Simulation summary

ωB97M-V/SMD//B3LYP-D4 gives the second transition state for cleavage of the Si–O bond in the SiO2 cluster model Si(OH)3-OSi(OH)2F by HF2⁻ in water (3 further explicit waters, etchant at 1 mol/L, associative path; at this point: Si-O breaks and H transfer) a Si-O Wiberg bond order (bond to the leaving group) of 0.36, an intrinsic atomic orbital charge on the central Si of 1.92 e and an intrinsic atomic orbital charge on the leaving O of -0.93 e.

ωB97M-V/SMD//B3LYP-D4 gives the second transition state in the aqueous cleavage of the Si-O bond of SiF3-OZr(OH)3 (a cluster model of a silicate of Zr) by OH⁻ (3 further explicit waters, etchant at 1 mol/L, associative path; at this point: 2 H transfers) a Si-O Wiberg bond order (bond to the leaving group) of 0.70, an intrinsic atomic orbital charge on the central Si of 1.98 e and an intrinsic atomic orbital charge on the leaving O of -0.94 e.

ωB97M-V/SMD//B3LYP-D4 predicts that the second transition state in the aqueous cleavage of the Si-O bond of Si(OH)2F-OH by H3PO4 with H3O⁺ (3 further explicit waters, etchant at 1 mol/L, its parts already together, associative path; at this point: H transfer) has a Si-O Wiberg bond order (bond to the leaving group) of 0.72, an intrinsic atomic orbital charge on the central Si of 1.95 e and an intrinsic atomic orbital charge on the leaving O of -0.87 e.

ωB97M-V/SMD//B3LYP-D4 predicts that the fourth transition state in the aqueous cleavage of the Si-O bond of SiF-O at a corner of the prism Si6O9, on the edge between its two triangles, whose other corners bear H (a cluster model of SiO2) by acid hydrolysis with H3O⁺ (3 further explicit waters, etchant at 1 mol/L, associative path; at this point: Si-O breaks) (remark: a structure keeps a stray imaginary mode) has a Si-O Wiberg bond order (bond to the leaving group) of 0.17, an intrinsic atomic orbital charge on the central Si of 1.91 e and an intrinsic atomic orbital charge on the leaving O of -0.86 e.

ωB97M-V/SMD//B3LYP-D4 gives the first intermediate in the aqueous cleavage of the Si-O bond of SiF3-OHf(OH)3 (a cluster model of a silicate of Hf) by acid hydrolysis with H3O⁺ (3 further explicit waters, etchant at 1 mol/L, associative path; at this point: adduct) a Si-O Wiberg bond order (bond to the leaving group) of 0.72, an intrinsic atomic orbital charge on the central Si of 1.99 e and an intrinsic atomic orbital charge on the leaving O of -0.91 e.

ωB97M-V/SMD//B3LYP-D4 gives the intermediate in the aqueous cleavage of the Si-O bond of Si(CH3)2-O in the ring Si(CH3)2O(SiH2O)3 (a cluster model of a low-k organosilicate) by acid hydrolysis with H3O⁺ (3 further explicit waters, etchant at 1 mol/L, associative path; at this point: adduct) (remark: a structure keeps a stray imaginary mode) a Si-O Wiberg bond order (bond to the leaving group) of 0.28, an intrinsic atomic orbital charge on the central Si of 1.64 e and an intrinsic atomic orbital charge on the leaving O of -0.85 e.

ωB97M-V/SMD//B3LYP-D4 predicts that the second transition state (TS2) in the mechanism by which H3PO4 cleaves the Si–O bond of SiF3-OSiH3 (a cluster representing SiO2) in water (2 further explicit waters, etchant at 1 mol/L, associative path; at this point: Si-O forms) has a Si-O Wiberg bond order (bond to the leaving group) of 0.64, an intrinsic atomic orbital charge on the central Si of 2.01 e, an intrinsic atomic orbital charge on the leaving O of -1.00 e and a Si-O Wiberg bond order (forming bond) of 0.06.

ωB97M-V/SMD//B3LYP-D4 gives the second transition state in the aqueous cleavage of the Si-O bond of Si(OSiH3)2(O⁻)-OSiH3 (a cluster model of SiO2 in an alkali) by F⁻ (3 further explicit waters, etchant at 1 mol/L, associative path; at this point: Si-O forms and Si-O breaks) (remark: a structure keeps a stray imaginary mode; continuum solvation is poor at so high a charge) a Si-O Wiberg bond order (bond to the leaving group) of 0.21, an intrinsic atomic orbital charge on the central Si of 1.87 e and an intrinsic atomic orbital charge on the leaving O of -1.03 e.

ωB97M-V/SMD//B3LYP-D4 predicts that the second transition state in the aqueous cleavage of the Si-O bond of Si(OH)3-OAl(OH)2(H2O) (a cluster model of a silicate of Al) by H3PO4 (3 further explicit waters, etchant at 1 mol/L, associative path; at this point: Si-O breaks) has a Si-O Wiberg bond order (bond to the leaving group) of 0.21, an intrinsic atomic orbital charge on the central Si of 1.91 e and an intrinsic atomic orbital charge on the leaving O of -0.91 e.

ωB97M-V/SMD//B3LYP-D4 predicts that the intermediate in the aqueous cleavage of the Si-O bond of Si(OH)3-OTi(OH)3 (a cluster model of a silicate of Ti) by H3PO4 (3 further explicit waters, etchant at 1 mol/L, associative path; at this point: adduct) has a Si-O Wiberg bond order (bond to the leaving group) of 0.64, an intrinsic atomic orbital charge on the central Si of 1.86 e and an intrinsic atomic orbital charge on the leaving O of -0.81 e.

ωB97M-V/SMD//B3LYP-D4 gives the first transition state in the aqueous cleavage of the Si-O bond of Si(OH)3-OH by HF2⁻ (2 further explicit waters, etchant at 1 mol/L, associative path; at this point: Si-F forms) a Si-O Wiberg bond order (bond to the leaving group) of 0.73, an intrinsic atomic orbital charge on the central Si of 1.91 e, an intrinsic atomic orbital charge on the leaving O of -0.92 e and a Si-F Wiberg bond order (forming bond) of 0.23.

ωB97M-V/SMD//B3LYP-D4 predicts that the fourth intermediate in the aqueous cleavage of the Si-O bond of Si(NH2)(OH)2-OSiH3 (a cluster model of silicon oxynitride) by H3PO4 with H3O⁺ (3 further explicit waters, etchant at 1 mol/L, its parts already together, associative path; at this point: adduct) has a Si-O Wiberg bond order (bond to the leaving group) of 0.69, an intrinsic atomic orbital charge on the central Si of 1.86 e and an intrinsic atomic orbital charge on the leaving O of -1.02 e.

ωB97M-V/SMD//B3LYP-D4 gives the second transition state in the aqueous cleavage of the Si-O bond of Si(OH)3-OSi(NH2)3 (a cluster model of silicon oxynitride) by HF2⁻ (3 further explicit waters, etchant at 1 mol/L, associative path; at this point: Si-O breaks) a Si-O Wiberg bond order (bond to the leaving group) of 0.21, an intrinsic atomic orbital charge on the central Si of 1.93 e and an intrinsic atomic orbital charge on the leaving O of -1.05 e.

ωB97M-V/SMD//B3LYP-D4 predicts that the first intermediate in the aqueous cleavage of the Si-O bond of Si(OH)3-OPO(OH)2 (a cluster model of phosphosilicate glass) by H2F3⁻ (3 further explicit waters, etchant at 1 mol/L, associative path; at this point: adduct) has a Si-O Wiberg bond order (bond to the leaving group) of 0.62, an intrinsic atomic orbital charge on the central Si of 1.93 e, an intrinsic atomic orbital charge on the leaving O of -0.98 e and a Si-F Wiberg bond order (new bond) of 0.50.